compound; system; theory; remark; Co 2p3/2 BE (vs. EF, one-point calibration to experiment) [eV]
clean (0001) surface of cobalt; "surface Co atom (bonded to H and 9 Co; level with the adsorbate-free surface's top heavy atom; one of 2 alike) beside the adsorbed product of the step BH3 → BH2* + H*, adsorbate coverage of 1.19 per nm²"; r²SCAN ΔSCF on r²SCAN+rVV10 geometries; "its lab check passed, but had no case like this; its calibration, in a metal, may not carry over; the product may have lower forms; about the mean of a spin-split line"; 778.37